B3LYP run on α-NiS (remark: in its own antiferromagnetic order) finished: magnetization M = 0.0 Bohr magnetons per atom
DFT (PBE) run on layered LiVO2 (remark: in its own antiferromagnetic order) finished: magnetization M = 0.0 Bohr magnetons per atom
revPBE+D3 run on monoclinic CuO (C2/c) finished: magnetization M = 0.0 Bohr magnetons per atom
MS2 run on CeSn3 (Pm-3m) (remark: in its own antiferromagnetic order) finished: magnetization M = 0.0 Bohr magnetons per atom
vdW-DF3-opt2 run on tetragonal CeCu2Si2 (I4/mmm, #139) (remark: in its own antiferromagnetic order) finished: magnetization M = 0.0 Bohr magnetons per atom
LAK run on rhombohedral MnPSe3 (R-3, #148) (remark: in its own antiferromagnetic order) finished: magnetization M = 0.0 Bohr magnetons per atom
optB86b-vdW run on bcc Cs finished: magnetization M = 0.0 Bohr magnetons per atom
B3LYP run on MgCr2O4 (Fd-3m) (remark: in its own antiferromagnetic order) finished: magnetization M = 0.0 Bohr magnetons per atom